{"compound": "a-InGaZnO (In:Ga:Zn = 5:1:6)", "system": "O atom (bonded to 2 In and 2 Zn at 1.99 to 2.15 Å) (the higher in coupling of 2 such), no defects, quench #2", "method": "r²SCAN", "remark": "such values missed their lab check; a learned potential made the glass", "¹⁷O quadrupolar coupling constant C_Q [MHz]": -2.34, "quadrupolar asymmetry parameter η_Q": 0.46}
{"compound": "H-terminated Si(100)-(2×1) (one H per dimer atom)", "system": "etch step (*Si)2(*SiH)SiF + HF(g) + H2O(g) → (*Si)2SiF2 + *SiH2 + H2O(g) (HF breaking the Si-Si dimer bond, with H2O as the proton's relay; doped with P; P in place of a subsurface Si, two bonds from the site), in-plane cell area of 1.18 nm²", "method": "r²SCAN+rVV10", "remark": "not checked against measurements; a state is metallic, and so sensitive to the k-mesh", "ΔE_ads of the co-adsorbed reactant pair (negative if favorable) [eV]": -0.86}
{"compound": "the reaction CH3NC(CH3)(O)NCH3* → CH3NC(CH3)O* + CH3N* on Ru(10-11)", "method": "rev-vdW-DF2", "remark": "not checked against measurements", "Δ_rE for separately adsorbed species [eV]": -1.37}
{"compound": "reaction MoH2(cyclo[CCHCHCHCH])(Cp)* → MoH2(Cp)* + cyclo[CCHCHCHCH]* on Si-terminated Mo3Si(110)", "method": "r²SCAN+rVV10//rev-vdW-DF2", "remark": "the same calculation in rev-vdW-DF2 missed its lab check", "forward barrier E_a,fwd, referenced to the adsorbed reactant [eV]": 0.86}
{"compound": "C solute occupying an interstitial site at a Σ75 (3 -4 0)/(2 -11 10) asymmetric boundary in bcc Mo, θ = 52.2°", "system": "rank 11 among 140 sites, lowest MLIP energy first, solute density 0.67 nm⁻²", "method": "PBEsol + Landauer transport", "remark": "the same calculation in r2SCAN missed its lab check on pure metals' clean boundaries", "RA_doped − RA_clean [fΩ m²]": 0.038, "RA product [fΩ m²]": 0.944, "⟨R⟩ for electrons impinging from the (3 -4 0) grain [%]": 53.8, "⟨R⟩ for electrons impinging from the (2 -11 10) grain [%]": 53.1, "Landauer conductance per unit area [×10¹⁵ S/m²]": 0.5662}
{"compound": "wurtzite AlN", "space_group": "P63mc", "system": "As on Al's site, charge -2, As relaxed off the site, no free-carrier scattering, 1e20 defects/cm³, averaged over directions", "method": "HSE06 (partly with r²SCAN force constants) + T-matrix and Boltzmann transport", "remark": "the same calculation in r2SCAN missed its lab check on dopants that give free carriers; the defect's scattering is probably a little low; from a small supercell, whose images affect the defect strongly", "thermal conductivity (lattice part, 200 K) [W/(m K)]": 123, "thermal conductivity (lattice part, 400 K) [W/(m K)]": 76.8, "thermal conductivity (lattice part, 600 K) [W/(m K)]": 59.0}
{"compound": "MFM capacitor of tetragonal (P4mm) KNbO3 (001) with its Ru-terminated RuAl(001) top and bottom electrodes shorted", "system": "single-domain KO-terminated slab, 17 cation layers thick, CsCl-type RuAl constrained to the slab's in-plane lattice, abrupt contacts, polarization directed away from the contact where layer numbering starts", "method": "r²SCAN+rVV10", "remark": "not checked against measurements; the electrode is strained by up to 5.8%", "polar cation–anion offset (out of plane, cation plane no. 7) [Å]": 0.09, "polar cation–anion offset (out of plane, cation plane no. 8) [Å]": 0.14, "polar cation–anion offset (out of plane, cation plane no. 9) [Å]": 0.09, "polar cation–anion offset (out of plane, cation plane no. 10) [Å]": 0.14, "polar cation–anion offset (out of plane, cation plane no. 11) [Å]": 0.08, "polar cation–anion offset (out of plane, cation plane no. 12) [Å]": 0.14}
{"compound": "a-InGaZnO (In:Ga:Zn = 1:3:2)", "system": "Ga atom (bonded to 4 O; 2.74 Å from the defect) at an O vacancy (charge 0; the missing O was bonded to 2 In and 1 Ga; nearest metals Ga at 1.6 Å, In at 1.7 Å, In at 2.2 Å, Zn at 2.7 Å and Ga at 2.7 Å)", "method": "r²SCAN", "remark": "such values missed their lab check; a learned potential made the glass", "⁷¹Ga QCC (C_Q) [MHz]": 20.5, "quadrupolar asymmetry parameter η_Q": 0.77}
{"compound": "free-standing monolayer h-BN with a 21.8° tilt boundary of pentagons and heptagons, with B-B bonds", "system": "96-atom supercell of the sheet", "method": "r²SCAN+rVV10", "remark": "the cell has a second, opposite boundary", "highest filled level relative to the vacuum (upper face) [eV]": -5.38, "lowest empty level relative to the vacuum (upper face) [eV]": -2.05}
{"compound": "LuRuB4", "space_group": "Pbam, No. 55", "system": "r2SCAN-relaxed structure, c < a < b", "method": "HSE", "a-axis ρ₀λ figure of merit in the constant-mean-free-path approximation [×10⁻¹⁶ Ω m²]": 32.0, "b-axis ρ₀λ figure of merit in the constant-mean-free-path approximation [×10⁻¹⁶ Ω m²]": 39.6, "ρ₀λ product along c (constant mean free path approximation) [×10⁻¹⁶ Ω m²]": 39.8, "ρλ product (constant mean free path, from the direction-averaged conductivity) [×10⁻¹⁶ Ω m²]": 36.7}
{"compound": "a-InGaZnO (In:Ga:Zn = 2:1:2)", "system": "O atom (bonded to 1 In, 1 Ga and 2 Zn at 1.90 to 2.11 Å), no defects, quench #1", "method": "LAK on r²SCAN geometries", "remark": "such values missed their lab check; a learned potential made the glass", "¹⁷O quadrupolar coupling constant C_Q [MHz]": 1.33}
{"compound": "the gas-phase reaction GaH2(OtBu) → GaH2 + OtBu", "method": "a collision-limit estimate on r²SCAN-D4//PBE0-D3(BJ)", "remark": "not checked against measurements", "upper bound on log10(k∞/s⁻¹) at 200 °C": -23.0, "upper bound on log10(k∞/s⁻¹) at 300 °C": -15.7, "upper bound on log10(k∞/s⁻¹) at 400 °C": -10.7}
{"compound": "a-InGaZnO (In:Ga:Zn = 2:2:1)", "system": "O atom (bonded to 2 In and 1 Ga; 3.82 Å from the defect) at interstitial H (charge -1; as a hydroxyl; nearest metals Ga at 2.7 Å, In at 2.7 Å, In at 2.8 Å, In at 2.9 Å and In at 3.1 Å)", "method": "r²SCAN", "remark": "such values missed their lab check; a learned potential made the glass; metals trap two of the electrons, and in HSE06 such forms are almost never as stable as charge +1", "¹⁷O quadrupolar coupling constant C_Q [MHz]": 3.52, "quadrupolar asymmetry parameter η_Q": 0.78}
{"compound": "a free-standing (100) film of 4 cation layers cut from tetragonal (P42/nmc) HfO2", "system": "indexed on a 3.6 × 3.6 × 5.2 Å cell, bare", "method": "LDA on r²SCAN+rVV10 geometries", "remark": "not checked against measurements; the film left that phase as it relaxed, and what it became depends on the search", "surface excess energy per unit area relative to the parent crystal, averaged over both sides [J m-2]": 1.383, "relative energy ΔE referenced to monoclinic P21/c bulk [meV per cation]": 908.1, "absolute vacuum-level difference between the two surfaces [eV]": 0.00}
{"compound": "P21/c ZrO2 co-doped with 3.12% La on the cation sublattice and 1.56% F on the anion sublattice", "system": "fully relaxed, single Zr31LaO63F SQS", "method": "LDA", "remark": "not checked against measurements", "total energy difference with respect to the polar Pca2_1 polymorph [meV per formula unit]": -30.8}
{"compound": "TiN", "space_group": "Fm-3m", "system": "Co migration by the vacancy mechanism, on N's site, paired with a vacancy of N, rich limits set by the pure elements or spontaneous vacancies, ignoring other compounds", "method": "RPBE on r²SCAN geometries", "remark": "the same calculation in r2SCAN missed its lab check; diffusion in real samples may be far faster", "Ti-rich activation energy for diffusion via equilibrium vacancies [eV]": 2.26, "N-rich activation energy for diffusion via equilibrium vacancies [eV]": 4.03}